Computed values

Q: What does MS0 give for Sr3YPd4 (Cm, No. 8) (remark: doubtful: it includes the strain energy of another functional's geometry)?
A: The enthalpy of mixing ΔH_mix from the Cmcm end members YPd and SrPd is 36.79 meV atom⁻¹.

Task: estimate the MS0 result for SrY3Pd4 (Cm, No. 8) (remark: doubtful: it includes the strain energy of another functional's geometry).
Answer: enthalpy of mixing ΔH_mix from the Cmcm end members YPd and SrPd 47.22 meV atom⁻¹